Calculated properties

* Li2SrPbI6 (R3): r2SCAN+rVV10 average Bader volume per Li atom 4.3 Å³, average Bader volume per Sr atom 20.9 Å³, average Bader volume per Pb atom 27.4 Å³, average Bader volume per I atom 51.8 Å³
* BaPbGa4O8 (No. 44): r²SCAN average Bader volume per Ba atom 25.9 Å³, average Bader volume per Pb atom 20.8 Å³, average Bader volume per Ga atom 8.9 Å³, average Bader volume per O atom 15.7 Å³
* Cs3Rb2VF9 (No. 2): HSE theoretical smallest valence-to-conduction band separation at the same k-point 3.41 eV
* La12YAl3 (No. 123): r²SCAN La-5d N(EF) per eV per La atom 1.15, La-4f N(EF) per eV per La atom 0.12, Y-4d N(EF) per eV per Y atom 1.16, Al-3p N(EF) per eV per Al atom 0.61
* SbO2(OH) (No. 43): r²SCAN electron effective mass mn* (density of states) 0.32 m_0, effective density of states in the conduction band at 300 K 4.6e+18 per cm³, spacing of the two lowest CBs 4.14 eV, effective hole mass 8.5 m_0, valence band DOS mass 14 m_0, Nv at 300 K 1.3e+21 per cm³
* Cu2SiSe3 (No. 36): HSE theoretical smallest valence-to-conduction band separation at the same k-point 1.75 eV, theoretical SOC-corrected band gap 1.69 eV
* Ni6Au2NS (No. 166): r²SCAN (ρλ)_max (worst transport axis) 21.7 ×10⁻¹⁶ Ω m²
* Tl2Cu(SeO4)2·6H2O (P21/c): r²SCAN electron effective mass along [100] 41 m_0
* L12 TiIr3 (No. 221): r²SCAN E_f -0.78 eV per atom
* TlYSi2O6 (C2/c): r²SCAN electron effective mass at 10° from the c axis 0.89 m_0, electron effective mass at 10° from the normal to the bc plane 1.4 m_0, electron effective mass along the b axis 2.3 m_0
* CsRb2UBr6 (No. 14): r2SCAN+U theoretical bandgap 2.52 eV
* HfRhIn5 (P4/mmm): r²SCAN average volume per atom 21.5 Å3/atom